[PBEsol on r2SCAN+rVV10 geometries] Ca substituting for Hf at the 180° domain wall on (010) in ferroelectric orthorhombic (Pca2_1) Hf0.5Zr0.5O2, with the tetragonal pattern reversed and the polar layers in register, which is locally Pbca, cations ordered in planes that alternate along c, charge -2, defect at (0, 0, 0) of the non-polar parent's cell, one defect per 53 Å² of wall, wall moving with oxygen crossing the cation plane (remark: not checked against measurements): barrier for the same area of wall without the defect = 0.729 eV
[r2SCAN on r2SCAN+rVV10 geometries] N_O at the 180° domain wall parallel to (100) in the tetragonal phase of PbTiO3, with a and b clamped to SrTiO3, charge -1, defect at (0.5, 0.5, 0) of the non-polar parent's cell, one defect per 65 Å² of wall, wall moving held flat (remark: not checked against measurements): barrier for the same area of wall without the defect = 0.331 eV
[r2SCAN+rVV10] V_O at the 180° (010) DW in polar o-phase Hf0.5Zr0.5O2 (Pca2_1), with the tetragonal pattern reversed and the polar layers in register, which is locally Pbca, cations ordered in planes that alternate along c, charge +2, defect at (0.25, 0.75, 0.25) of the non-polar parent's cell, 3-fold O site, one defect per 53 Å² of wall, wall moving with oxygen crossing the cation plane (remark: not checked against measurements): barrier for the same area of wall without the defect = 0.743 eV
[r2SCAN on r2SCAN+rVV10 geometries] substitutional La on the Hf site with a paired O vacancy at the 180° domain boundary on the (100) plane in polar Pca2₁ HfO2, with the tetragonal pattern reversed and the polar layers in register, charge +1, defect at (0, 0, 0) and (-0.25, -0.25, -0.25) of the non-polar parent's cell, 3-fold O site, one defect per 51 Å² of wall, wall moving with oxygen crossing the cation plane (remark: not checked against measurements): barrier for the same area of wall without the defect = 0.090 eV
[r2SCAN+rVV10] Si replacing a host Hf atom at the head-to-tail 90° domain wall lying in the (011) plane of orthorhombic Hf0.5Zr0.5O2 (Pca2_1, No. 29), a twin that exchanges b and c, by the operation (a,c,b), cations ordered in planes that alternate along a, charge 0, defect at (0, 0, 0) of the non-polar parent's cell, one defect per 75 Å² of wall, wall moving with oxygen staying in its cation tetrahedron (remark: not checked against measurements): barrier for the same area of wall without the defect = 0.067 eV
[r2SCAN on r2SCAN+rVV10 geometries] substitutional Al on the Hf site with a paired O vacancy at the 180° domain boundary on the (010) plane in polar Pca2₁ HfO2, with the tetragonal pattern kept and the polar layers in register, charge +1, defect at (0, 0, 0) and (0.25, -0.25, 0.25) of the non-polar parent's cell, 3-fold O site, one defect per 53 Å² of wall, wall moving with oxygen staying in its cation tetrahedron (remark: not checked against measurements): barrier for the same area of wall without the defect = 0.282 eV
[LDA on r2SCAN+rVV10 geometries] Ca_Al substitutional defect at the 180° DW on (11-20) in wz-AlN, the armchair inversion boundary, charge -1, one defect per 107 Å² of wall, wall moving held flat (remark: not checked against measurements): barrier for the same area of wall without the defect = 1.946 eV
[LDA on r2SCAN+rVV10 geometries] substitutional Sc on the Hf site with a paired O vacancy at the 180° domain boundary on the (010) plane in polar Pca2₁ Hf0.5Zr0.5O2, with the tetragonal pattern reversed and the polar layers in register, which is locally Pbca, cations ordered in planes that alternate along c, charge +1, defect at (0, 0, 0) and (0.25, -0.25, 0.25) of the non-polar parent's cell, 3-fold O site, one defect per 53 Å² of wall, wall moving with oxygen crossing the cation plane (remark: not checked against measurements): barrier for the same area of wall without the defect = 0.766 eV
[HSE06 on r2SCAN+rVV10 geometries] S_N substitutional defect at the 180° DW on (11-20) in wz-AlN, the armchair inversion boundary, charge +1, one defect per 107 Å² of wall, wall moving held flat (remark: not checked against measurements): barrier for the same area of wall without the defect = 2.017 eV
[r2SCAN on r2SCAN+rVV10 geometries] Sc in place of Hf at the 180° domain wall on (100) in polar orthorhombic (Pca21) HfO2, with the tetragonal pattern reversed and the polar layers in register, charge -1, defect at (0, 0, 0) of the non-polar parent's cell, one defect per 51 Å² of wall, wall moving with oxygen crossing the cation plane (remark: not checked against measurements): barrier for the same area of wall without the defect = 0.090 eV
[r2SCAN+rVV10] substitutional La on the Hf site with a paired O vacancy at the 180° domain boundary on the (100) plane in polar Pca2₁ Hf0.5Zr0.5O2, with the tetragonal pattern reversed and the polar layers in register, cations ordered in planes that alternate along c, charge +1, defect at (0, 0, 0) and (-0.25, -0.25, -0.25) of the non-polar parent's cell, 3-fold O site, one defect per 51 Å² of wall, wall moving with oxygen crossing the cation plane (remark: not checked against measurements): barrier for the same area of wall without the defect = 0.112 eV
[PBEsol on r2SCAN+rVV10 geometries] V_O at the 180° (100) DW in polar o-phase ZrO2 (Pca2_1), with the tetragonal pattern reversed and the polar layers in register, charge +2, defect at (0.25, 0.25, 0.25) of the non-polar parent's cell, 4-fold O site, one defect per 51 Å² of wall, wall moving with oxygen crossing the cation plane (remark: not checked against measurements): barrier for the same area of wall without the defect = 0.086 eV
[HSE06 on r2SCAN+rVV10 geometries] F in place of O at the 180° domain wall on (010) in polar orthorhombic (Pca21) Hf0.5Zr0.5O2, with the tetragonal pattern reversed and the polar layers in register, which is locally Pbca, cations ordered in planes that alternate along c, charge +1, defect at (0.25, 0.25, 0.25) of the non-polar parent's cell, 4-fold O site, one defect per 53 Å² of wall, wall moving with oxygen crossing the cation plane (remark: not checked against measurements): barrier for the same area of wall without the defect = 0.849 eV
[LDA on r2SCAN+rVV10 geometries] Sc substituting for Ga paired with an N vacancy at the 180° domain wall on (10-10) in wurtzite GaN, the zigzag inversion boundary IDB*, charge +1, defect at (0.333, 0.667, 0) and (-0.333, 0.333, 0) of the non-polar parent's cell, one defect per 99 Å² of wall, wall moving held flat (remark: not checked against measurements): barrier for the same area of wall without the defect = 3.459 eV
[PBEsol on r2SCAN+rVV10 geometries] proton bonded to O at the 180° domain wall on (010) in polar orthorhombic (Pca2₁) ZrO2, with the tetragonal pattern kept and the polar layers in register, charge +1, defect at (0.25, 0.25, 0.25) of the non-polar parent's cell, 4-fold O site, one defect per 54 Å² of wall, wall moving with oxygen staying in its cation tetrahedron (remark: not checked against measurements): barrier for the same area of wall without the defect = 0.098 eV
[r2SCAN+rVV10] a vacancy of O at the head-to-tail 90° domain wall on (011) in polar orthorhombic (Pca21) HfO2, a twin that exchanges b and c, by the operation (a,c,b), charge +2, defect at (0.25, 0.75, 0.75) of the non-polar parent's cell, 3-fold O site, one defect per 74 Å² of wall, wall moving with oxygen staying in its cation tetrahedron (remark: not checked against measurements): barrier for the same area of wall without the defect = 0.069 eV
[r2SCAN+rVV10] a proton bound to O at the 180° domain wall on (100) in tetragonal PbTiO3, with a and b clamped to SrTiO3, charge +1, defect at (0.5, 0, 0.5) of the non-polar parent's cell, one defect per 65 Å² of wall, wall moving held flat (remark: not checked against measurements): barrier for the same area of wall without the defect = 0.317 eV
[HSE06 on r2SCAN+rVV10 geometries] Ga in place of Zn at the 180° domain wall on (10-10) in wurtzite ZnO, the zigzag inversion boundary IDB*, charge +1, one defect per 101 Å² of wall, wall moving held flat (remark: not checked against measurements): barrier for the same area of wall without the defect = 1.474 eV
[HSE06 on r2SCAN+rVV10 geometries] proton bonded to O at the 180° domain wall on (010) in polar orthorhombic (Pca2₁) HfO2, with the tetragonal pattern reversed and the polar layers in register, which is locally Pbca, charge +1, defect at (0.25, 0.75, 0.25) of the non-polar parent's cell, 3-fold O site, one defect per 53 Å² of wall, wall moving with oxygen crossing the cation plane (remark: not checked against measurements): barrier for the same area of wall without the defect = 0.930 eV
[PBEsol on r2SCAN+rVV10 geometries] K_Pb at the 180° domain wall parallel to (100) in the tetragonal phase of PbTiO3, with a and b clamped to SrTiO3, charge -1, defect at (0, 0, 0) of the non-polar parent's cell, one defect per 65 Å² of wall, wall moving held flat (remark: not checked against measurements): barrier for the same area of wall without the defect = 0.317 eV
[r2SCAN+rVV10] Hf in place of Al at the 180° domain wall on (21-30) in wurtzite AlN, an IDB* with a kink every 2½ cells, whose step moves those kinks, charge +1, one defect per 82 Å² of wall (remark: not checked against measurements): barrier for the same area of wall without the defect = 1.025 eV
[r2SCAN+rVV10] substitutional Y on the Zr site with a paired O vacancy at the 180° domain boundary on the (100) plane in polar Pca2₁ ZrO2, with the tetragonal pattern kept and the polar layers in register, charge +1, defect at (0, 0, 0) and (0.25, -0.25, 0.25) of the non-polar parent's cell, 3-fold O site, one defect per 51 Å² of wall, wall moving with oxygen staying in its cation tetrahedron (remark: not checked against measurements; depends on the cell's width): barrier for the same area of wall without the defect = 0.171 eV
[LDA on r2SCAN+rVV10 geometries] substitutional Al on the Zr site with a paired O vacancy at the 180° domain boundary on the (010) plane in polar Pca2₁ ZrO2, with the tetragonal pattern reversed and the polar layers in register, which is locally Pbca, charge +1, defect at (0, 0, 0) and (0.25, -0.25, 0.25) of the non-polar parent's cell, 3-fold O site, one defect per 54 Å² of wall, wall moving with oxygen crossing the cation plane (remark: not checked against measurements): barrier for the same area of wall without the defect = 0.690 eV
[PBEsol on r2SCAN+rVV10 geometries] Y substituting for Hf at the 180° domain wall on (010) in ferroelectric orthorhombic (Pca2_1) HfO2, with the tetragonal pattern kept and the polar layers in register, at -1% biaxial strain across the polar axis, charge -1, defect at (0, 0, 0) of the non-polar parent's cell, one defect per 53 Å² of wall, wall moving with oxygen staying in its cation tetrahedron (remark: not checked against measurements): barrier for the same area of wall without the defect = 0.182 eV
[r2SCAN on r2SCAN+rVV10 geometries] Li_Al substitutional defect at the 180° DW on (10-10) in wz-AlN, the zigzag inversion boundary IDB*, charge -2, one defect per 93 Å² of wall, wall moving held flat (remark: not checked against measurements): barrier for the same area of wall without the defect = 3.110 eV
[r2SCAN on r2SCAN+rVV10 geometries] Gd replacing a host Hf atom at the head-to-tail 90° domain wall lying in the (011) plane of orthorhombic HfO2 (Pca2_1, No. 29), a twin that exchanges b and c, by the operation (a,c,b), charge -1, defect at (0, 0, 0) of the non-polar parent's cell, one defect per 74 Å² of wall, wall moving with oxygen staying in its cation tetrahedron (remark: not checked against measurements): barrier for the same area of wall without the defect = 0.064 eV
[PBEsol on r2SCAN+rVV10 geometries] Al substituting for Hf at the 180° domain wall on (110) in ferroelectric orthorhombic (Pca2_1) Hf0.5Zr0.5O2, with the tetragonal pattern reversed and the polar layers in register, cations ordered in planes that alternate along c, charge -1, defect at (0.5, 0.5, 0) of the non-polar parent's cell, one defect per 74 Å² of wall, wall moving with oxygen crossing the cation plane (remark: not checked against measurements; depends on the cell's width): barrier for the same area of wall without the defect = 0.256 eV
[r2SCAN+rVV10] N vacancy at the 180° domain wall on (21-30) in wurtzite AlN, an IDB* with a kink every 2½ cells, whose step moves those kinks, charge +3, one defect per 123 Å² of wall (remark: not checked against measurements): barrier for the same area of wall without the defect = 1.518 eV
[r2SCAN on r2SCAN+rVV10 geometries] a proton bound to O at the 180° domain wall on (11-20) in R3c LiNbO3, the Y wall, charge +1, defect at (0.875, 0.25, 0.625) of the non-polar parent's rhombohedral cell, one defect per 82 Å² of wall (remark: not checked against measurements): barrier for the same area of wall without the defect = 0.214 eV
[r2SCAN on r2SCAN+rVV10 geometries] F_O defect at a head-to-tail 90° (101) domain wall in tetragonal PbTiO3, charge +1, defect at (0.5, 0.5, 0) of the non-polar parent's cell, one defect per 89 Å² of wall (remark: not checked against measurements; a lower bound): barrier for the same area of wall without the defect = 0.047 eV
[r2SCAN on r2SCAN+rVV10 geometries] a vacancy of O at the 180° domain wall on (100) in tetragonal BaTiO3, with a and b clamped to SrTiO3, charge +2, defect at (0, 0.5, 0.5) of the non-polar parent's cell, one defect per 65 Å² of wall, wall moving held flat (remark: not checked against measurements): barrier for the same area of wall without the defect = 0.312 eV
[HSE06 on r2SCAN+rVV10 geometries] Mg_Ti at the 180° domain wall parallel to (100) in the tetragonal phase of PbTiO3, with a and b clamped to SrTiO3, charge -2, defect at (0.5, 0.5, 0.5) of the non-polar parent's cell, one defect per 65 Å² of wall, wall moving held flat (remark: not checked against measurements; may not be converged with the cell's length): barrier for the same area of wall without the defect = 0.402 eV